r2SCAN gives AgSn5 (Cmmm) a hyperbolic spectral bandwidth Δ(ħω) of 0.00 eV and a mean imaginary part of the interband dielectric function from 800 to 2500 nm of 72.

r2SCAN gives Cu4ZnSi (Cmcm) a hyperbolic spectral bandwidth Δ(ħω) of 0.00 eV and a mean imaginary part of the interband dielectric function from 800 to 2500 nm of 39.

r2SCAN predicts that RhPd4Al5 (P4/mmm, no. 123) has a hyperbolic spectral bandwidth Δ(ħω) of 0.00 eV and a mean imaginary part of the interband dielectric function from 800 to 2500 nm of 16.

r2SCAN gives Ta5W4Mn (P4/mmm, no. 123) a hyperbolic spectral bandwidth Δ(ħω) of 0.00 eV and a mean imaginary part of the interband dielectric function from 800 to 2500 nm of 32.

r2SCAN gives CuZn6Ga (P4/mmm, no. 123) a hyperbolic spectral bandwidth Δ(ħω) of 0.00 eV and a mean imaginary part of the interband dielectric function from 800 to 2500 nm of 62.

r2SCAN predicts that MgHfZn3 (Cmcm) has a hyperbolic spectral bandwidth Δ(ħω) of 0.00 eV and a mean imaginary part of the interband dielectric function from 800 to 2500 nm of 43.

r2SCAN gives YAu8In2 (C2/m) a hyperbolic spectral bandwidth Δ(ħω) of 0.00 eV and a mean imaginary part of the interband dielectric function from 800 to 2500 nm of 63.

r2SCAN predicts that Ta2VW3 (P4/mmm, no. 123) has a hyperbolic spectral bandwidth Δ(ħω) of 0.00 eV and a mean imaginary part of the interband dielectric function from 800 to 2500 nm of 22.